compound  space group  case  functional  remark  result
Ba3Al2N4  C2/c  at 600 K  DFT (r2SCAN)  -  frequency below which heat is carried (50%) 76 cm-1; frequency below which heat is carried (90%) 445 cm-1
SrPd2Ge2  #139  -  DFT (r2SCAN)  -  plasma energy 5.5 eV; root mean square Fermi speed 0.65 ×10⁶ m/s; states of both spins at Fermi level 0.53 per eV per atom; electron phonon coupling lambda 0.76; transport electron phonon coupling 0.82; phonon energy below which half of the transport coupling lies 7.8 meV
BaSr2CaSb2O  #107  holes  r²SCAN + SOC  The undoped crystal's own electrons and holes change the coefficient by 10 μV/K or more up to 10¹⁸ per cm³ at 900 K, and the second set's often at heavier doping and lower temperature too. Those values hang on the gap, and on giving electrons and holes the same relaxation time. r2SCAN usually makes a gap too narrow. HSE06 gives these bands a gap of 1.27 eV  highest power factor over relaxation time (300 K) 5.0 ×10¹⁰ W/(m K² s); highest power factor over relaxation time (600 K) 10 ×10¹⁰ W/(m K² s); highest power factor over relaxation time (900 K) 17 ×10¹⁰ W/(m K² s)
Ag3In(PO4)2  #12  holes  HSE06 + SOC  -  Seebeck coefficient at 900 K (doping 1e+18 per cm³) 787 μV/K; Seebeck coefficient at 900 K (doping 1e+19 per cm³) 589 μV/K; Seebeck coefficient at 900 K (doping 1e+20 per cm³) 390 μV/K; Seebeck coefficient at 900 K (doping 1e+21 per cm³) 188 μV/K